{"formula": "Au", "case": "nitrogen at an interstitial site (N_i), in the lowest-energy configuration along its migration path", "xc": "PBEsol", "remark": "this method missed its lab check", "isotropic principal value of the elastic dipole (positive if it expands the crystal) [eV]": 13.9}
{"formula": "amorphous WO3 with an OH density of 4.1 nm⁻², as a model of native W oxide", "case": "reaction C2H5O* → C2H4 + O* + H* at a full inhibitor layer of ethanol (bound by EtOH + OH* → C2H5O* + H2O; 3.4 per nm²), simulation cell cross-section 1.46 nm²", "xc": "transition-state theory on optB88-vdW//r2SCAN+rVV10", "remark": "r2SCAN+rVV10 missed its lab check on layers' densities and losses; a lower path may exist; may be too low, as electrons probably enter the slab's coarsely sampled conduction band; one patch of a glass that a learned potential made; the loss may only thin the layer; with estimated vibrations", "log10 of the net rate per site in s⁻¹, ignoring competing reactions (150 °C)": -4.8, "log10 of the net rate per site in s⁻¹, ignoring competing reactions (250 °C)": -1.4, "log10 of the net rate per site in s⁻¹, ignoring competing reactions (350 °C)": 1.0, "log10 of the net rate per site in s⁻¹, ignoring competing reactions (450 °C)": 2.7}
{"formula": "freestanding (001)-oriented rutile GeO2 (P42/mnm) film 6 cation layers thick", "case": "no adsorbates", "xc": "r2SCAN+rVV10", "remark": "not checked against measurements", "mean bond length of O bound to 2 cations (at the surface) [Å]": 1.87, "mean Bader charge of O bound to 2 cations (at the surface) [e]": -1.18}
{"formula": "amorphous InGaZnO4 quenched at 270 K/ps", "case": "O atom (bonded to 1 In and 2 Ga at 1.93 to 2.18 Å), defect-free quenched configuration #1", "xc": "r2SCAN", "remark": "such values missed their lab check; a learned potential made the glass", "quadrupole coupling C_Q of ¹⁷O [MHz]": 4.32, "field-gradient asymmetry η": 0.65}